CaSiSr (#62) (calculated at 600 K) was studied in DFT-r2SCAN, where its κ<sub>L</sub>,a equals 1.2 W/m·K, its κ<sub>lat</sub> (b axis) equals 1.3 W/m·K and its κ<sub>ph</sub> ∥ c equals 1.3 W/m·K.

Within r²SCAN+rVV10, Ba<sub>2</sub>ClP (#166) (calculated at 300 K) is found to have a median v<sub>g</sub> of heat-carrying phonons along the direction of lowest κ of 0.98 km/s and a median lifetime of the phonons responsible for heat conduction along the hardest heat-flow direction of 9.4 ps.

Within DFT-r2SCAN, CuAl2O4 (I41/amd) (at 300 K) is found to have a κ<sub>L</sub> along a in a single 100 nm grain of 4.9 W/m·K, a lattice thermal conductivity along the b axis within a single 100 nm grain of 4.9 W/m·K and a phonon thermal conductivity in the c direction inside one 100 nm grain of 4.7 W/m·K.

Within DFT-r2SCAN, HfO<sub>5</sub>Y<sub>2</sub> (#63) (calculated at 300 K) is found to have a median mean free path (MFP) of heat-conducting phonons of 55 nm, a median v<sub>g</sub> (heat carriers) of 3.0 km/s and a median τ<sub>ph</sub> (heat carriers) of 16 ps.